Computed values

Crystal & Symmetry & Method & Remark & Formation energy [eV atom⁻¹] \\
\hline
Ag$_{2}$ZnGeTe$_{4}$ & I-42m & optPBE-vdW & - & -0.13 \\
stannite-type Cu$_{2}$CdGeTe$_{4}$ & - & PET-OMat-S+D3(BJ) (machine-learned potential) & - & -0.10 \\
BiAuTe$_{2}$ & R-3m & DFT-PBEsol & - & 0.03 \\
CaNi$_{2}$SiAs & I4mm & DFT-r2SCAN & - & -0.72 \\
Zn3SnTe4 & I-42m & mBEEF & doubtful: it includes the strain energy of another functional's geometry & -0.33 \\
Hg$_{4}$MgS$_{4}$Te & Imm2 & BEEF-vdW & - & -0.32 \\
MgHgTe$_{2}$ & C2/m & PET-MAD-S 1.6 (machine-learned potential) & - & -0.52 \\
MgHfPd$_{2}$ & Fm-3m & AM05 & - & -0.69 \\